Calculated properties

crystal	space group	case	theory	work function [eV]
Cu5P2	No. 72	(110) slab, 10.2 Å thin film	vdW-DF3-opt1	5.06